DFT results

Compound	Space group	Functional	Result
cubic Sc4Ge3	I-43d, no. 220	DFT-r2SCAN	states at the Fermi level per eV per atom of its element (Sc 3d) 0.18; states at the Fermi level per eV per atom of its element (Ge 4s) 0.001; states at the Fermi level per eV per atom of its element (Ge 4p) 0.008
monoclinic Mg2Cu2Si	C2/c, no. 15	DFT-r2SCAN	states at the Fermi level per eV per atom of its element (Cu 3d) 0.066; states at the Fermi level per eV per atom of its element (Si 3p) 0.32